First-principles data

compound  symmetry  case  theory  remark  mean density of states in a window of roughly ±0.2 eV centred on E_F [states/eV per atom]
Ge2NiRu  P21, #4  -1.5% isotropic strain within the (010) plane  DFT-PBE  doubtful  0.192